## CuS(0001) [P63/mmc]/ZrSe2(0001) [P-3m1] junction, fit 2
r2SCAN+rVV10 results
closest atomic contact across the interface: 2.49 Å

## Pm-3m Cu3Au(111) on R-3c Al2O3(01-12)
r2SCAN+rVV10 with HSE06 band edges results
remark: this method failed a lab check: a barrier's change between two metals on one substrate
Ec − EF at the interface: 3.99 eV
EF − Ev at the interface: 4.21 eV

## WSi3 on amorphous ZrO2
r2SCAN with HSE06 band edges results
remark: a learned potential made the glass; doubtful
EF − Ev at the interface: 3.97 eV

## ZnS(110) [F-43m]/CuScO2(11-20) [P63/mmc] heterointerface
r2SCAN+rVV10 with HSE06 band edges results
valence band step from CuScO2 to ZnS: -0.314 eV
conduction band step from CuScO2 to ZnS: -0.563 eV

## BaTiF6(11-20) [R-3m]/Al2O3(0001) [R-3c] junction
r2SCAN+rVV10 results
ideal work of separation: 0.961 J m-2
closest atomic contact across the interface: 1.77 Å
interface dipole: 1.00 eV

## Cu3PSe4(010) [Pmn21]/ZrS2(0001) [P-3m1] heterointerface
r2SCAN+rVV10 with HSE06 band edges results
valence band step from ZrS2 to Cu3PSe4: 0.938 eV
conduction band step from ZrS2 to Cu3PSe4: 0.338 eV

## Ti4O5(100) [I4/m]/Hf5Ge3(0001) [P63/mcm] junction
r2SCAN+rVV10 results
ideal work of separation: 2.93 J m-2
closest atomic contact across the interface: 2.19 Å
contact potential: -0.257 eV

## Ag2GeO3(010) [P212121]/Bi2MgO6(101) [P42/mnm] junction
r2SCAN+rVV10 results
ideal work of separation: 1.79 J m-2
closest atomic contact across the interface: 1.79 Å
interface dipole: -1.34 eV

## K2O(111) [Fm-3m]/Sb2Te3(0001) [R-3m] junction
r2SCAN+rVV10 results
ideal work of separation: 0.447 J m-2
closest atomic contact across the interface: 3.76 Å
interface dipole: -2.33 eV

## amorphous Y0.8Sm0.2O1.5 on GaN
r2SCAN results
remark: a learned potential made the glass
ρ (insulator): 5.40 g cm⁻³
high-frequency dielectric constant of the insulator: 3.84

## Pnma SrCO3(101) on P21/c TaON(100)
r2SCAN+rVV10 results
ideal work of separation: 1.00 J m-2
closest atomic contact across the interface: 2.21 Å
interface dipole: -1.80 eV

## Fm-3m Au(111) on F-43m BeS(100), fit 2
r2SCAN+rVV10 results
remark: this method failed a lab check: work of separation
ideal work of separation: 0.951 J m-2